MN15-L gives orthorhombic CoPdB2 in Pmc2_1 (1/1 SL) a density of states within about 0.4 eV of the Fermi level of 0.462 states/eV per atom.
PET-OMAD-S (machine-learned potential) predicts that tetragonal TaNbAl6 in P4/mmm (1/1 SL) has a formation energy of -0.37 eV/atom.